Computed values

Task: estimate the LDA result for tetragonal ScSbSe (P4/nmm, no. 129) (uniaxial strain ε = +4.5% along [001]).
Answer: electronic density of states near the Fermi level (within about 0.2 eV) 0.391 states/eV per atom and tension-positive uniaxial stress 4.414 GPa

Q: What does PBEsol give for tetragonal KNaS (P4/nmm, no. 129)?
A: The calculated band gap E_g is 2.35 eV.

Q: What does WC give for tetragonal BaPtZnAl2 (I4mm, no. 107)?
A: The electronic density of states near the Fermi level (within about 0.2 eV) is 0.670 states/eV per atom.

Q: What does rev-vdW-DF2 give for monoclinic CaBiBS4 (C2/m, no. 12)?
A: The electron band mass is 0.35 m0.